{"formula": "Sc in place of Al paired with a vacancy of N at the 180° domain wall on (21-30) in wurtzite AlN", "case": "an IDB* with a kink every 2½ cells, whose step moves those kinks, charge +1, defect at (0.333, 0.667, 0) and (-0.333, 0.333, 0) of the non-polar parent's cell, one defect per 123 Å² of wall", "xc": "PBEsol on r2SCAN+rVV10 geometries", "remark": "not checked against measurements", "activation energy for motion of an equal area of pristine domain wall [eV]": 1.397}
{"formula": "Ru(acac)2(CO)2 adsorbed on Ru(0001) precovered with 12.6 Si per nm²", "case": "1.59 nm² cell, acac: acetylacetonate", "xc": "r2SCAN+rVV10//rev-vdW-DF2", "remark": "the same calculation in rev-vdW-DF2 missed its lab check on clean surfaces; the surface itself rearranges; an adsorbed state may be short-lived; the layer has a lower arrangement that the search missed; the search may have missed a lower arrangement of the layer", "E_ads (negative if bound) [eV]": -1.39, "change in E_ads with respect to the pristine surface (positive = less strongly bound) [eV]": 2.31}